Computed values

We ran AMSET without the carriers' screening of phonons (r2SCAN's bands fitted to HSE06's, with spin-orbit coupling) on Zn2CdMg2Te5 (space group C2) (temperature: 900, bands: hse06, carriers: holes, doping: 19) and found that its mobility of holes at 900 K by AMSET is 12 cm²/(V s), its mobility of holes at 900 K by AMSET along the second-best axis is 12 cm²/(V s), its share of polar phonons in the pure crystal's scattering of holes at 900 K is 94 %, its rate at which polar phonons scatter holes in the pure crystal at 900 K is 192.7 per ps, its mobility with 10¹⁹ holes per cm³ at 900 K by AMSET is 11 cm²/(V s) and its conductivity with 10¹⁹ holes per cm³ at 900 K by AMSET is 17 S/cm.